CoTi, (001)-oriented film, ca. 8 Å thick, outermost cobalt exchanged for nickel
functional: r2SCAN
electronic DOS in a window of about ±0.2 eV centered on the Fermi energy: 0.847 states/eV per atom

CMoNNb (No. 187), Mn-for-Mo substitution, 1/8 substitution
functional: PBEsol
electronic DOS in a window of about ±0.4 eV centered on the Fermi energy: 0.364 states/eV per atom

BaClNSr (No. 160)
functional: WC
calculated largest Eg near the Fermi energy: 1.520 eV
calculated energy gap between occupied and unoccupied states: 1.520 eV

PdCu4Zn5, (110) film, about 8 Å thick, with Al for the outermost Zn
functional: r2SCAN
remark: doubtful
electronic DOS in a window of about ±0.2 eV centered on the Fermi energy: 0.265 states/eV per atom

NiSi (No. 12)
functional: r2SCAN
heat of formation: -0.40 eV atom⁻¹
experiment: NiSi (Pnma): formation enthalpy = -20.6 kcal/mol (298 K)

Cd4HgZnTe6 (R3), Bi substituting for Te (next to 4 Cd), 1 in 12
functional: PBE0
remark: doubtful: a missing or small moment may come from starting with too little spin, or none
calculated largest Eg near the Fermi energy: 0.652 eV
net spin magnetic moment per cell: 0.000 μ_B
maximum local spin moment: 0.000 μ_B

BiIn2Sr, (100)-oriented film, slab thickness of about 10 Å, indexed in the ordered cell, In atoms nearest the surface replaced with Tl
functional: PBEsol
avg. NN distance rNN: 3.162 Å
geometric thickness (center to center of the outermost atoms): 7.875 Å
distance from a substituted site to the nearest host atom in the film: 3.271 Å

CuIn2MnS4 (No. 121), Al-for-Mn substitution, 1/4 substitution
functional: vdW-DF-cx
remark: doubtful: it includes the strain energy of another functional's geometry
ΔE_sub: -0.22 eV